DFT results

| compound | system | method | remark | quadrupole coupling C_Q of ¹⁷O [MHz] |
|---|---|---|---|---|
| amorphous In-Ga oxide (In:Ga = 3:1) | O atom (bonded to 3 In; to 4 In without the defect; 2.94 Å from the defect) at an O vacancy holding one H (charge +1; as H on metal; the missing O was bonded to 4 In; nearest metals In at 2.2 Å, In at 2.3 Å, In at 2.3 Å, In at 2.4 Å and In at 3.6 Å) | LAK on r2SCAN geometries | such values missed their lab check; a learned potential made the glass | 4.31 |